Task: estimate the DFT-PBEsol result for a (010)-oriented Cd3HgTe4 surface [Cm] (11.5 Å slab).
Answer: E_vac − E_CBM 4.08 eV

Task: estimate the DFT-PBE result for the (11-20) surface of BaCuP [P63/mmc] (8.2 Å film).
Answer: E_vac − E_CBM 2.12 eV